Simulation summary

ordered Mg0.5Cd0.5Se0.5S0.5 (Cm, No. 8) by PBEsol → K0 54 GPa
indium arsenide by PET-OMAD-S (machine-learned potential) → K0 54 GPa; vs measured: bulk modulus = 58 GPa (cubic)
ordered Sn0.375Si0.625 (P-43m, No. 215) by PBE → K0 62 GPa
AuK5Sb2 (R-3m, No. 166) by PET-OMat-S (machine-learned potential) → K0 16 GPa
zincblende cadmium sulfide (F-43m, No. 216) by r2SCAN → K0 61 GPa; vs measured: CdS (wurtzite, P63mc): bulk modulus = 62 GPa (298 K)
SnZrS4 (P2/m, No. 10) by PET-OMat-S+D3(BJ) (machine-learned potential) → K0 40 GPa
YLa (P3m1, No. 156) by PBE → K0 32 GPa
scandium aluminate (R3c, No. 161) by MACE-MPA-0 (machine-learned potential) → K0 180 GPa; vs measured: ScAlO3 (orthorhombic perovskite, Pnma): bulk modulus = 218 GPa (298 K)
ordered GaTe0.5Se0.5 (P-6m2, No. 187) by PBE+D4 → K0 31 GPa
YSc2AlN4 (P2/m) by MACE-MPA-0 (machine-learned potential) → K0 193 GPa
Nb5SiC6 (P31m, No. 157) by MACE-MPA-0 (machine-learned potential) → K0 228 GPa
PtRbCsCl6 (F-43m, No. 216) by RPBE → K0 12 GPa
InAlSc4N6 (C2/m, No. 12) by r2SCAN → K0 213 GPa
ordered Cd0.5Hg0.5Te (P-4m2, No. 115) by PET-MAD-S 1.6 (machine-learned potential) → K0 38 GPa
Ni3Fe2Mn (Pmmm, No. 47) by MEAM (force field) → K0 174 GPa
Hg3Cd3S3TeSe2 (P31m, No. 157) by PET-OMAD-S+D3(BJ) (machine-learned potential) → K0 57 GPa
Ta2Mo (Fmmm) by PBE → K0 212 GPa
rocksalt zirconium carbide (Fm-3m, No. 225) by PBEsol → K0 237 GPa; vs measured: bulk modulus = 223 GPa (cubic, polycrystal, 293 K)
Bi2FeRuO6 (R3) by SevenNet-0 (machine-learned potential) → K0 84 GPa
WGeSi (Fmm2, No. 42) by MACE-MPA-0 (machine-learned potential) → K0 227 GPa
ScGaO3 (R32) by r2SCAN → K0 209 GPa
Sn3ZrO8 (R-3, No. 148) by PET-OMAD-S (machine-learned potential) → K0 213 GPa
CsCl-type CsBr (Pm-3m) by PBE+D3(BJ) → K0 15 GPa; vs measured: bulk modulus = 15.7 GPa (B2 (CsCl-type))
Pt5Ni3GeSi3 (Pm, No. 6) by PET-OMat-S (machine-learned potential) → K0 169 GPa